Simulation summary

the surface reaction CCHCHCC(C)O_ads → CHCHCC(C)O_ads + C_ads over Ir(211) was studied in rev-vdW-DF2 (remark: this method missed its lab check), where its E_a from the adsorbed reactant equals 1.22 eV.
Within optB88-vdW//rev-vdW-DF2, RuO(OH)* → RuO2* + H* on Ru(0001) (remark: the same calculation in rev-vdW-DF2 missed its lab check) is found to have an E_a from the adsorbed reactant of 1.04 eV.
Within optB88-vdW//rev-vdW-DF2, SiF2* → SiF* + F* on Mo(110) (remark: the same calculation in rev-vdW-DF2 missed its lab check) is found to have an E_a from the adsorbed reactant of 0.32 eV and a transition-state energy relative to the gas-phase reactant of -2.04 eV.
Within r2SCAN+rVV10//rev-vdW-DF2, splitting of chemisorbed CH3CHC into adsorbed CH2CHC and a hydrogen adatom on Si-terminated MoSi2(112) with the tetragonal structure (remark: the same calculation in rev-vdW-DF2 missed its lab check; the surface itself rearranges) is found to have an E_a from the adsorbed reactant of 0.67 eV.
conversion of the ring species cyclo[CH(CH3)CH2CH2CH2CH2]* to cyclo[C(CH3)CH2CH2CH2CH2]* with release of H* onto Rh(211) was studied in optB88-vdW//rev-vdW-DF2 (remark: the same calculation in rev-vdW-DF2 missed its lab check), where its E_a from the adsorbed reactant equals 0.51 eV and its transition-state energy relative to the gas-phase reactant equals -0.43 eV.